the aqueous cleavage of the Si-H bond of Si(OSiH3)2(SiH3)-H (a cluster model of silicon's native oxide) by OH⁻ with N(CH3)4⁺, 3 further explicit waters, etchant at 1 mol/L, its parts already together, associative path
functional: ωB97M-V/SMD//B3LYP-D4
remark: this method missed its lab check
ΔEel(separated reactants → product complex): -157.1 kJ mol⁻¹

aqueous etch step in which HF2⁻ breaks the Si-N bond of Si(NH2)2-NH in silicon nitride modeled as the ring cluster Si(NH2)2NH(SiH2NH)3, associative pathway, 3 additional explicit waters, etchant concentration 1 mol/L
functional: ωB97M-V/SMD//B3LYP-D4
remark: this method missed its lab check
ΔEel(separated reactants → product complex): -135.2 kJ mol⁻¹

Sn-O bond cleavage of the Sn silicate cluster model Sn(OH)3-OSi(OH)3 by acid hydrolysis with H3O⁺ in water, explicit solvation by 3 extra waters, 1 molar etchant, hydrolytic mechanism
functional: ωB97M-V/SMD//B3LYP-D4
remark: this method missed its lab check; includes the metal's uptake of water; the metal may hold too few waters; forms with a further bridge, which can be much lower, were left out
ΔEel(separated reactants → product complex): -107.9 kJ mol⁻¹

Sn-O bond breaking by HF2⁻(aq) in SnO2 modeled as a Sn(OH)F2-OSn(OH)3 cluster, 3 additional explicit H₂O, etchant at 1 mol L⁻¹, path starting with binding of the new group at the metal center
functional: ωB97M-V/SMD//B3LYP-D4
remark: this method missed its lab check; includes the metal's uptake of water; the metal may hold too few waters; forms with a further bridge, which can be much lower, were left out
ΔEel(separated reactants → product complex): -262.1 kJ mol⁻¹

aqueous Si–N hydrolysis (cluster: Si(CH3)(OH)2-NHSiH3, model for: SiCN, reagent: H2O, assisting species: NH3), associative pathway, 3 additional explicit waters, etchant concentration 1 mol/L
functional: ωB97M-V/SMD//B3LYP-D4
remark: this method missed its lab check
ΔEel(separated reactants → product complex): -79.7 kJ mol⁻¹

Si–O bond cleavage in SiF3-OHf(OH)3 (hafnium silicate cluster model) by H3PO4 in aqueous solution, associative pathway, 3 additional explicit waters, etchant concentration 1 mol/L
functional: ωB97M-V/SMD//B3LYP-D4
remark: this method missed its lab check; includes the metal's uptake of water; the metal may hold too few waters; forms with a further bridge, which can be much lower, were left out
ΔEel(separated reactants → product complex): -123.9 kJ mol⁻¹

aqueous-phase reaction of HF plus H3O⁺ with the gallium silicate model cluster Ga(OH)2(H2O)–OSi(OH)3 that breaks the Ga–O bond, explicit solvation by 3 extra waters, 1 molar etchant in preassociated form, bond from metal to entering group formed first
functional: ωB97M-V/SMD//B3LYP-D4
remark: this method missed its lab check; includes the metal's uptake of water; the metal may hold too few waters; forms with a further bridge, which can be much lower, were left out
ΔEel(separated reactants → product complex): -135.0 kJ mol⁻¹

H3O⁺-mediated Ga–As bond hydrolysis in Ga(OH)2(H2O)–AsH2 (GaAs cluster model) in aqueous solution, explicit solvation by 2 extra waters, 1 molar etchant, hydrolytic mechanism
functional: ωB97M-V/SMD//B3LYP-D4
remark: this method missed its lab check; includes the metal's uptake of water; the metal may hold too few waters
ΔEel(separated reactants → product complex): -64.1 kJ mol⁻¹

the aqueous cleavage of the Si-B bond of SiF3-BH3⁻ (a cluster model of boron-doped silicon) by HF2⁻, 3 further explicit waters, etchant at 1 mol/L, associative path
functional: ωB97M-V/SMD//B3LYP-D4
remark: this method missed its lab check; continuum solvation is poor at so high a charge
ΔEel(separated reactants → product complex): -162.3 kJ mol⁻¹